First-principles data

Within r2SCAN with HSE06 band edges, a ZrPt3/Cd2SeTe (001) stack (remark: this method failed its lab check) is found to have an electron barrier of 0.02 eV and a hole barrier of 1.07 eV.
a film of cubic LaTe (100) on hexagonal MoS2 (0001) was studied in r2SCAN+rVV10 with HSE06 band edges (remark: this method failed a lab check: a barrier's change between two metals on one substrate), where its electron barrier equals 0.45 eV and its hole barrier equals 0.99 eV.
a Hf2Cu/CdS (0001) stack was studied in r2SCAN with HSE06 band edges (remark: this method failed its lab check), where its electron barrier equals -0.03 eV and its hole barrier equals 2.20 eV.
P4/mmm TaRu(101) on I4/mmm Ba2ZrO4(001) was studied in r2SCAN+rVV10 with HSE06 band edges (remark: this method failed a lab check: a barrier's change between two metals on one substrate), where its electron barrier equals 0.26 eV and its hole barrier equals 4.35 eV.
monolayer antimonene supported on Ga (010) was studied in r2SCAN+rVV10 with HSE06 band edges (remark: the sheet didn't stay whole; this method failed a lab check: a barrier's change between two contacts, against spectra), where its electron barrier equals 0.82 eV and its hole barrier equals 0.65 eV.
Bi (0001) on a TiO2-terminated cubic perovskite-structured SrTiO3 (001) substrate was studied in r2SCAN+rVV10 with HSE06 band edges, where its electron barrier equals 0.81 eV.
a film of cubic AcH2 (111) on SiO2 (110) (I-42d) was studied in r2SCAN+rVV10 with HSE06 band edges (remark: this method failed a lab check: a barrier's change between two metals on one substrate), where its electron barrier equals 2.29 eV and its hole barrier equals 5.54 eV.
P21/c Pt5Se4(001) on F-43m InSb(110) was studied in r2SCAN+rVV10 with HSE06 band edges (remark: this method failed a lab check: a barrier's change between two metals on one substrate), where its electron barrier equals 0.00 eV and its hole barrier equals 0.09 eV.
a film of tetragonal ZrSiSe (001) on monoclinic MgGeO3 (110) was studied in r2SCAN+rVV10 with HSE06 band edges (remark: this method failed a lab check: a barrier's change between two metals on one substrate), where its electron barrier equals 1.24 eV and its hole barrier equals 3.35 eV.
Zn(0001) on Al2O3(0001) (corundum structure) was studied in r2SCAN+rVV10 with HSE06 band edges, where its electron barrier equals 5.14 eV.
Within r2SCAN with HSE06 band edges, an Yb3Ge5/AlN (000-1) stack (remark: this method failed its lab check) is found to have an electron barrier of 3.42 eV and a hole barrier of 2.19 eV.
a film of tetragonal VNi3 (112) on orthorhombic SnWO4 (110) was studied in r2SCAN+rVV10 with HSE06 band edges (remark: this method failed a lab check: a barrier's change between two metals on one substrate), where its electron barrier equals 0.30 eV and its hole barrier equals 1.47 eV.
a film of tetragonal MnAl (001) on tetragonal AcOBr (001) was studied in r2SCAN+rVV10 with HSE06 band edges (remark: this method failed a lab check: a barrier's change between two metals on one substrate), where its electron barrier equals 1.16 eV and its hole barrier equals 4.02 eV.
Within r2SCAN with HSE06 band edges, an Au5Sn/6H-SiC (0001) stack (remark: this method failed its lab check) is found to have an electron barrier of 1.17 eV and a hole barrier of 1.74 eV.
Within r2SCAN+rVV10 with HSE06 band edges, a film of body-centered cubic Na (110) on cubic In2O3 (110) (remark: this method failed a lab check: a barrier's change between two metals on one substrate) is found to have an electron barrier of -0.49 eV and a hole barrier of 3.09 eV.
Within r2SCAN with hybrid band edges, amorphous Hf0.7Al0.3O1.85 on monolayer MoS2 (remark: a learned potential made the glass; this method failed its lab check) is found to have an electron barrier of 2.30 eV and a hole barrier of 1.988 eV.